formula & space group & system & method & remark & result & observed \\
\hline
orthorhombic SrPb(CN2)2 & Pmc2_1 & - & r²SCAN & - & calculated electronic band gap 2.52 eV & - \\
MoO3 & Pmc21 & - & r²SCAN+rVV10 & - & E_f -2.07 eV/atom & MoO3 (orthorhombic, Pnma): formation enthalpy -745 kJ/mol (298 K) \\
orthorhombic LaCr2B6 & Immm & - & r²SCAN & - & magnitude of the spin polarisation P at the Fermi energy 0.0 % & - \\
AgWSbO6 & Ima2 & - & at 0 K, r²SCAN & - & largest clamped electro-optic coefficient 12.11 pm/V; n³r^S in the optimum orientation 99.4 pm/V; maximum ratio of clamped n³r to the dielectric constant in the field direction 7.69 pm/V & - \\
full-Heusler YPd2Sb & - & - & r²SCAN & - & integrated solar absorptance A_sol of an optically flat surface 49 %; −ε′/ε″ (633 nm) 0.19; optical reflectance for 633 nm light 62 %; visible light transmission (VLT) at 10 nm film thickness 32 % & - \\
rhombohedral Li2NiAsH & R3m & - & r²SCAN & - & net magnetic moment μ 0.00 μB/atom & - \\
SrPbS2 & P4/mmm & - & r²SCAN & - & clamped-ion dielectric permittivity ε(∞) 8.64; minimum optical phonon frequency at q = 0 13 cm⁻¹; ω_max(Γ) with LO–TO splitting 258 cm⁻¹; average polar-mode frequency ⟨ω⟩ 15 cm⁻¹ & - \\
Cs2TlBiF6 & Fm-3m & - & HSE & - & calculated electronic band gap 4.10 eV & - \\
orthorhombic LiIr3 & Imm2 & - & r²SCAN & - & calculated density 17.82 g/cm^3; energy relative to competing phases -43 meV per atom; cohesive energy 5.94 eV/atom; electronic density of states at the Fermi level N(E_F) 0.66 per eV per atom & - \\
trigonal Li5Pb & P-3m1 & - & r²SCAN & - & v_F (rms) 6.01 10⁵ m/s; intermediate plasma frequency ω_p normalized to the smallest ω_p 1.0 & - \\
CaPb2Sn & P4/mmm & - & r²SCAN & - & net magnetic moment μ 0.00 μB/atom & - \\
tetragonal KLiTe & P4/nmm & carriers: holes & a model fitted to full electron-phonon transport (PBEsol, on bands fitted to HSE06's, with spin-orbit coupling) & - & optimised power factor S²σ for hole doping (directional mean, model calibrated on full matrix elements) 3.1 μW/(cm K²) & - \\
rhombohedral NaB2AsO6 & R-3 & - & HSE & - & calculated electronic band gap 5.84 eV & - \\
cubic MgTiPt2 & Fm-3m & - & GGA-PBEsol & - & calculated density 12.46 g/cm^3; electronic density of states at the Fermi level N(E_F) 0.69 per eV per atom & - \\
rhombohedral Bi2SiTe4 & R-3m & - & r²SCAN+rVV10 & - & net magnetic moment μ 0.00 μB/atom & - \\
monoclinic BaBiSb & P2_1/m & - & r²SCAN+rVV10 & - & mean atomic volume 36.3 Å³ per atom & - \\
tetragonal ThPtBe & P4/nmm & - & r²SCAN & - & calculated density 12.78 g/cm^3; cohesive energy 5.92 eV/atom; electronic density of states at the Fermi level N(E_F) 0.776 per eV per atom & - \\
tetragonal Zr2NbVSb2 & P-4m2 & - & r²SCAN & - & calculated density 7.79 g/cm^3; cohesive energy 5.16 eV/atom; electronic density of states at the Fermi level N(E_F) 0.611 per eV per atom & - \\
orthorhombic LaCu4Ga & Cmmm & - & r²SCAN & - & E_f -0.27 eV/atom & - \\
orthorhombic PtSnSe & Pca2_1 & - & r²SCAN & without LO-TO splitting & ω_max(Γ) 215 cm⁻¹ & - \\
triclinic Pb2HgBr6 & P-1 & - & rev-vdW-DF2 & - & calculated density 6.09 g/cm^3 & - \\
hexagonal NiH (nickel hydride) & P6_3/mmc & - & PBEsol, quasi-harmonic to first order & - & PBEsol coefficient of linear thermal expansion (CLTE) at 300 K, averaged over the three axes 17.8 ppm/°C; average Grüneisen parameter at 300 K (PBEsol) 2.39; thermal pressure coefficient αK_T at 300 K (PBEsol) 10.89 MPa/K & - \\
monoclinic Ti2Mo3S10 & Cm & wavelength: 633, thickness: 10 & r²SCAN, from the optical spectrum & - & ħω_p (Drude) 1.43 eV & - \\
rhombohedral ordered K0.5Na0.5BO2 & R32 & - & GGA-PBEsol & - & net magnetic moment μ 0.00 μB/atom & - \\